DFT results

crystal; symmetry; case; theory; lattice thermal conductivity along c at 300 K by the Boltzmann equation in r2SCAN [W/(m K)]
Cs3NaTiO4; Pnma; temperature: 300; DFT-r2SCAN; 0.58